Calculated properties

r2SCAN+D3(BJ) run on WSeTe [R3m, rhombohedral] finished: lattice parameter a = 3.416 Å, lattice constant c = 20.38 Å, theoretical density = 9.446 g/cm3, mean nearest-neighbour (NN) spacing = 2.599 Å, average bond length from W to its 6 closest atoms = 2.627 Å